Simulation summary

r2SCAN+rVV10 gives P4/mbm YB4(110) on I41/amd YSi2(001) a work of separation of 2.56 J/m², a shortest distance across of 2.09 Å and a contact potential of -1.52 eV.
r2SCAN+rVV10 gives a cubic Ir(111)/delafossite PtCoO2(0001) stack a work of separation of 6.18 J/m², a shortest distance across of 2.74 Å and a contact potential of 0.27 eV.
r2SCAN+rVV10 gives Ia-3 Lu2O3(100) on I4/mmm Ba2HfS4(001) a work of separation of 1.21 J/m², a shortest distance across of 2.32 Å and an interface dipole of 0.25 eV.
r2SCAN+rVV10 gives a tetragonal LuVO4(100)/trigonal Te(10-10) stack a work of separation of 0.35 J/m², a shortest distance across of 3.13 Å and an interface dipole of 0.67 eV.
r2SCAN+rVV10 predicts that Cu(001) on CoO-ended PtCoO2(01−11) (delafossite structure) (remark: this method failed its lab check) has a work of separation of 2.39 J/m², a work of adhesion (at most twice the metal's surface energy) of 2.39 J/m² and a contact angle of 80 degrees.
r2SCAN+rVV10 gives a trigonal MgI2(0001)/hexagonal MoS2(0001) stack a work of separation of 0.23 J/m², a shortest distance across of 3.69 Å and an interface dipole of -0.11 eV.
r2SCAN+rVV10 gives P4/mbm Ta3B2(100) on P63/mmc Ti2AlC(0001) a work of separation of 4.43 J/m², a shortest distance across of 2.16 Å and a contact potential of -0.17 eV.
r2SCAN+rVV10 gives a tetragonal AlInAs2(001) [zincblende (100)]/PbFCl-type LaSF(001) stack a work of separation of 0.93 J/m², a shortest distance across of 2.80 Å and an interface dipole of -0.04 eV.
r2SCAN+rVV10 predicts that Al2O3(0001) (corundum type) with a Rh(111) overlayer (remark: this method failed a lab check: a work of adhesion's change between two substrates) has a work of separation of 1.35 J/m², a work of adhesion (at most twice the metal's surface energy) of 1.35 J/m² and a contact angle of 120 degrees.
r2SCAN+rVV10 predicts that a η′-Cu6Sn5(100)/cubic Ge(110) stack (remark: this method failed a lab check: work of separation) has a work of separation of 1.74 J/m².
r2SCAN+rVV10 gives a C15 HfMo2(100)/hexagonal Tb(10-10) stack a work of separation of 3.44 J/m², a shortest distance across of 2.67 Å and a contact potential of 0.34 eV.
r2SCAN+rVV10 gives a hexagonal ScB2(0001)/InSe(0001) [P-6m2] stack (remark: this method failed a lab check: work of separation) a work of separation of 2.04 J/m².
r2SCAN+rVV10 gives a tetragonal BaTe2(112)/orthorhombic MgGeN2(100) stack a work of separation of 1.12 J/m², a shortest distance across of 2.62 Å and an interface dipole of -0.64 eV.
r2SCAN+rVV10 gives a rhombohedral BaTiO3(11-20)/tetragonal Dy2O2Te(103) stack a work of separation of 1.42 J/m², a shortest distance across of 2.10 Å and an interface dipole of -0.29 eV.
r2SCAN+rVV10 predicts that a cubic Sc2O3(100)/cubic Tl2PtCl6(100) stack has a work of separation of 0.93 J/m², a shortest distance across of 2.28 Å and an interface dipole of -0.76 eV.
r2SCAN+rVV10 gives Pnma Sb2S3(100) on P4/nmm PrOBr(001) a work of separation of 0.17 J/m², a shortest distance across of 3.35 Å and an interface dipole of 0.02 eV.
r2SCAN+rVV10 predicts that P-4m2 AlGaAs2(112) [zincblende (110)] on Fd-3m MgAl2O4(110) has a work of separation of 1.40 J/m², a shortest distance across of 1.80 Å and an interface dipole of 1.39 eV.
r2SCAN+rVV10 predicts that a hexagonal AuSn(0001)/L10 NbIr(100) stack has a work of separation of 3.22 J/m², a shortest distance across of 2.77 Å and a contact potential of 0.68 eV.
r2SCAN+rVV10 predicts that C40-structured TaSi2(11−21) with an Al(001) overlayer has a work of separation of 2.51 J/m², a work of adhesion (at most twice the metal's surface energy) of 2.39 J/m², a contact angle of 0 degrees and a spacing of 1.84 Å.
r2SCAN+rVV10 predicts that a cubic BAs(110)/orthorhombic SrCaSi(001) stack has a work of separation of 0.99 J/m², a shortest distance across of 2.23 Å and an interface dipole of 2.47 eV.
r2SCAN+rVV10 gives a PuBr3-type DyCl3(021)/tetragonal NiF2(101) stack a work of separation of 0.45 J/m², a shortest distance across of 2.25 Å and an interface dipole of -0.44 eV.
r2SCAN+rVV10 predicts that a tetragonal SrNb4O6(001)/tetragonal Sr2ZnN2(001) stack (remark: this method failed a lab check: work of separation) has a work of separation of 1.36 J/m².
r2SCAN+rVV10 gives I4/mmm Bi2O2Te(103) on Pnma Sb2Se3(101) a work of separation of 0.65 J/m², a shortest distance across of 2.85 Å and an interface dipole of -0.79 eV.
r2SCAN+rVV10 gives Pm-3n V3Sb(110) on P63/mmc RhTe(10-10) a work of separation of 4.13 J/m², a shortest distance across of 2.44 Å and a contact potential of -0.93 eV.
r2SCAN+rVV10 gives an orthorhombic Ba2ZnSb2(110)/rhombohedral RbSmO2(10-14) stack a work of separation of 0.50 J/m², a shortest distance across of 2.50 Å and an interface dipole of 0.66 eV.
r2SCAN+rVV10 predicts that a cubic Ba3SnO(100)/orthorhombic AlInN2(010) [wurtzite (10-10)] stack (remark: this method failed a lab check: work of separation) has a work of separation of 1.83 J/m².
r2SCAN+rVV10 predicts that rock salt-structured NbN(001) with a Pd(001) overlayer has a work of separation of 2.94 J/m², a work of adhesion (at most twice the metal's surface energy) of 2.94 J/m², a contact angle of 66 degrees and a spacing of 1.99 Å.
r2SCAN+rVV10 predicts that Pnma Ni3B(011) on F-43m ZnS(110) (remark: this method failed a lab check: work of separation) has a work of separation of 1.98 J/m².
r2SCAN+rVV10 gives a tetragonal BPO4(100)/cubic PbSe(100) stack a work of separation of 0.23 J/m², a shortest distance across of 2.93 Å and an interface dipole of -0.17 eV.
r2SCAN+rVV10 gives a rhombohedral MoS2(0001)/CaFe2O4-type SrIn2O4(100) stack a work of separation of 0.58 J/m², a shortest distance across of 2.67 Å and an interface dipole of -0.56 eV.
r2SCAN+rVV10 gives a cubic ScPt(110)/monoclinic La2Si2O7(011) stack (remark: this method failed a lab check: work of separation) a work of separation of 1.30 J/m².
r2SCAN+rVV10 gives a monoclinic Ba2ZnO3(010)/orthorhombic Rh2S3(100) stack a work of separation of 0.83 J/m², a shortest distance across of 2.24 Å and an interface dipole of -2.78 eV.